1. subsurface B_i in Ru(10-11), B: 1.5 at./nm², strongest-binding site 2.15–4.3 Å deep: rev-vdW-DF2 (remark: this method missed its lab check on pure metals) absorption energy (B taken from gaseous BH3 minus 3/2 H2, negative if exothermic) -0.18 eV, energy relative to B on the surface 2.05 eV
2. Si-terminated C49-TiSi2(021) with subsurface interstitial H, axes a < c < b, 1.2 H atoms/nm², most stable site 2.37 to 4.73 Å deep: r²SCAN+rVV10 on rescaled rev-vdW-DF2 geometries (remark: the same calculation in rev-vdW-DF2 missed its lab check on pure metals; the real surface would probably be partly covered by its own adatoms) absorption energy (H taken from gaseous ½ H2, negative if exothermic) 0.89 eV, energy relative to H on the surface 1.33 eV